DFT results

DD-RSH-CAM gives Be on Ge's site in GeSi3 in P-4m2 (an ordered alloy) (remark: may be too deep; a charge may not be stable; this method missed its lab check) a (2-/-) thermodynamic transition level below the conduction band edge of 0.29 eV.
HISS predicts that interstitial H near the interface of Si3N4 on GaN(1-100) (5.8 Å into the GaN from interface 2, bonded to 1 Ga + 1 N at charge +1, bonded to 3 Ga at charge -1) (remark: one site in one model; the same calculation in HSE06 missed its lab check) has a trap energy E$_T$ − E$_V$ for the +1/-1 transition, with respect to the GaN valence band of 3.26 eV.